When the (112) surface of Pt2AlSi3 (P-4m2) is calculated with r2SCAN meta-GGA, the surface energy per unit area is 1.4 J/m².
When BiScO3 (R3c, #161) is calculated with r2SCAN meta-GGA, the r2SCAN phonon thermal conductivity in the a direction at 300 K from Boltzmann transport theory is 3.28 W/m·K, the lattice thermal cond. κ_latt ∥ b (T = 300 K, r2SCAN, Boltzmann eq.) is 3.28 W/m·K, the c-axis lattice thermal conductivity at 300 K from the Boltzmann transport equation with r2SCAN is 3.50 W/m·K, the cutoff MFP giving half of the total lattice thermal conductivity at 300 K by the BTE with the r2SCAN meta-GGA is 37.6 nm, the r2SCAN-BTE orientationally averaged lattice thermal conductivity at 300 K in the isotopically pure limit is 3.36 W/m·K and the fractional four-phonon contribution to the inverse lifetime of heat-carrying phonons at 300 K from Boltzmann transport theory at the r2SCAN level is 18.6 %.
We ran r2SCAN with independent particles and HSE06's gap, where absorption reaches 1 per μm on LiGaWMo2O8 (Cmc2_1, #36) (gap: HSE06, wavelength: 633, thickness: 500) and found that its threshold energy hν for an absorption coefficient of 1 per micron is 2.62 eV.
When HfZrN2 (P4/mmm, #123) (wavelength: 633, thickness: 10) is calculated with r2SCAN meta-GGA, the minimum plasma energy over polarizations is 9.07 eV, the second-highest principal plasma energy divided by the highest is 1, the spectral width of the transparent region above the lowest plasmon frequency is 0.21 eV, the R at 633 nm is 96 %, the localized surface plasmon resonance quality factor −ε_1/ε_2 at 633 nm is 10.78 and the lightness L* is 97.